We ran HSE06 ΔSCF on r²SCAN+rVV10 geometries on a C atom (bonded to 2 H and 2 C; one of 2 alike) of intact adsorbed BuNH2 on a-SiO2 with F coverage of 4.1 nm⁻² (coverage 0.69 × 10¹⁴ cm⁻²) (remark: not checked against measurements; one small patch, and a learned potential made the glass; the surface is metastable, as it has a lower form) and found that its core-level C 1s binding-energy shift (relative to C bonded to 2 H and 2 C in gaseous BuNH2, a mean over 2 such atoms) is 0.61 eV.